First-principles data

## the aqueous conversion of [Fe(C4H4O6)(OH)(H2O)3]⁻ (distorted trigonal bipyramidal, quintet, ligand bound by 1 carboxyl O, protonated at alcohol O ×2) to [Fe(C4H4O6)(OH)(H2O)2]⁻ (octahedral, quintet, ligand bound by 2 alcohol OH and 1 carboxyl O, protonated at coordinated alcohol O ×2), balanced by liquid water; ligand, in any protonation state: L-tartrate
LC-ωPBE-D3(BJ)/SMD//B3LYP-D4 with no outer waters results
remark: not checked against measurements
standard ΔG at 25 °C: -3.7 kJ mol⁻¹

## clean tantalum (110) surface, ordered monolayer of the phosphonic acid C6H7O3P (R-PO(OH)2 → RPO3* + H2, R = phenyl), areal density 5.21 nm⁻², 2-molecule supercell
rev-vdW-DF2 results
remark: this kind of calculation missed its lab check
coating thickness t (highest atom of the surface before coating to highest atom of the monolayer, H ignored): 7.0 angstrom

## product complex for the gas-phase ligand-exchange reaction Ga(C2H5)(CH3)2 + Zn(C2H5)2 → Ga(C2H5)2(CH3) + Zn(C2H5)(CH3), singlet state
ωB97X-D3(BJ) results
Zn–C distance (bond formed in the reaction): 2.00 angstrom
zinc-carbon bond order from Mayer analysis for the bond that the reaction forms: 0.95

## Mg on Ga's site with added H near the interface of amorphous SiO2 on amorphous InGaZnO4, 2.7 Å into the amorphous InGaZnO4 from interface 1
HISS results
remark: one site in one model; involves a charge at which the stack's own anions bond to each other; the same calculation in HSE06 missed its lab check
E(+2/0) − EV, with EV of amorphous InGaZnO4: 1.17 eV

## gas-phase conversion of BBr3 to BBr2N(CH3)2 via protonolysis by HN(CH3)2 with release of HBr
CCSD(T)//ωB97X-D3(BJ) results
remark: the same calculation in ωB97M-V missed its lab check on activation energies; its basis overbinds saddles with such heavy atoms, so the barrier is probably too low
H(TS) − H(separated reactants) at 298 K on the singlet (S = 0) surface: -29.4 kJ mol⁻¹

## porous organosilicate glass (SiCOH) with a CH3:Si ratio of 2:3 (Si27C18O45H54 model), reaction Si-CH3 + H2S → Si-SH + CH4 of one molecule with one Si-CH3 bond, average of 3 typical bonds
rev-vdW-DF2 on r2SCAN+rVV10 geometries results
remark: barely checked against measurements; the glass is a bond-switching model; probably about 0.2 eV too low, to judge by coupled cluster on molecules
saddle-point energy (isolated molecule + pristine glass taken as zero): 2.19 eV
energy barrier relative to the most stable pre-reaction complex at the bond: 2.52 eV

## orthorhombic titanium disilicide (Cmcm), vacancy-mediated migration of potassium, Si-site substitution plus Si vacancy, a < c < b cell convention, element-rich limits at the elemental phases or spontaneous vacancy onset, ignoring other compounds
RPBE on r2SCAN geometries results
remark: the same calculation in r2SCAN missed its lab check; diffusion in real samples may be far faster
activation energy of diffusion with equilibrium vacancies, Ti-rich: 0.34 eV
activation energy of diffusion with equilibrium vacancies, Si-rich: 1.03 eV

## α-cristobalite SiO2(101) with 4.9 single silanols per nm², band of the rock of CH3 bonded to N (the 2nd highest in wavenumber of 3 such; 2 modes per cell) at the reacting site after the step O-Mo(NMe2)3* → O-MoH(NMe2)2* + MeN=CH2 (earlier: Mo(NMe2)4 binds at O-H and loses NMe2 as HNMe2), 1.6 nm² cell
r2SCAN+rVV10 results
remark: not checked against measurements; the product may have lower forms
IR band intensity per simulation cell (electric field along the surface normal): 2.1 km/mol